## Ru at the Σ3 (111)[1-10] symmetric tilt grain boundary in bcc Mo, substituting for Mo, 5.82 solute atoms per nm²
PBEsol + Landauer transport results
remark: the same calculation in r2SCAN missed its lab check on pure metals' clean boundaries; may not be converged
specific resistance added to the clean boundary's: 0.399 fΩ m²
specific resistance: 1.17 fΩ m²
mean electron reflection probability: 59.4 %
Landauer conductance per area: 0.5074 ×10¹⁵ S/m²

## Σ = 13 (431)[-111] symmetrical tilt grain boundary decorated with aluminum in face-centred cubic Cu, substitutional at Cu site, 1.02 solute atoms/nm²
PBEsol + Landauer transport results
remark: the same calculation in r2SCAN missed its lab check on pure metals' clean boundaries; may not be converged
specific resistance added to the clean boundary's: -0.005 fΩ m²
specific resistance: 0.136 fΩ m²
mean electron reflection probability: 13.6 %
Landauer conductance per area: 1.000 ×10¹⁵ S/m²